[MACE-MPA-0+D3(BJ) (machine-learned potential)] MgCdHg4Se2Te4 (space group C2, monoclinic) (remark: doubtful: it relaxed to a cell whose proportions differ from the given one's by over 8%; without LO-TO splitting): highest zone-center phonon frequency = 255 cm-1
[PBEsol+D3(BJ)] MgIn2P2 (space group P6_3/mmc, hexagonal): density of states within about 0.2 eV of the Fermi level = 0.060 states/eV per atom
[PET-OMat-S (machine-learned potential)] CaNi3Si2 (space group P6/mmm): lowest optical phonon at the zone centre (negative if imaginary) = 96.86 cm⁻¹
[DFT-LDA] HfSeBr2 (space group R3m, rhombohedral) (remark: doubtful: it relaxed to a cell whose proportions differ from the given one's by over 8%): hole mass (harmonic mean over directions) = 1.136 m_e